Computed values

the Σ19 (532)[-111] symmetric tilt grain boundary in fcc Ir by r2SCAN meta-GGA -> closest Ir-Ir approach 2.52 Å